Simulation summary

1. AlB3P4 in Cm: PET-OMAD-S (machine-learned potential) longitudinal wave velocity of the polycrystalline aggregate 9.380 km/s, polycrystalline transverse sound velocity 5.598 km/s, Debye temperature from elastic constants 772.5 K
2. TaW3 in Pm-3n: PET-OMAD-S (machine-learned potential) longitudinal wave velocity of the polycrystalline aggregate 4.747 km/s, polycrystalline transverse sound velocity 2.465 km/s, Debye temperature from elastic constants 323.0 K
3. Cs2KCoH6 in Fm-3m: MACE-MPA-0 (machine-learned potential) longitudinal wave velocity of the polycrystalline aggregate 3.173 km/s, polycrystalline transverse sound velocity 1.709 km/s, Debye temperature from elastic constants 223.8 K
4. Cu3SrBa2O6 in C2/m: PBEsol longitudinal wave velocity of the polycrystalline aggregate 5.588 km/s, polycrystalline transverse sound velocity 3.150 km/s, Debye temperature from elastic constants 431.5 K